Calculated properties

amorphous InGaZnO4 cooled from the melt at 3 K/ps, Zn atom (bonded to 5 O; 3.83 Å from the defect) at an O vacancy holding two H (charge 0; as two H on metals; the missing O was bonded to 3 In and 1 Zn; nearest metals Zn at 1.9 Å, In at 2.2 Å, In at 2.2 Å, In at 2.3 Å and Ga at 3.1 Å); r2SCAN meta-GGA (remark: not checked against measurements; a learned potential made the glass; with the core hole its sign may differ); initial-state Zn 1s core-level binding energy shift relative to the Zn average in the defect-free film: -0.10 eV; initial-state zinc 1s core-electron binding energy minus that of the same atom without the defect: 0.02 eV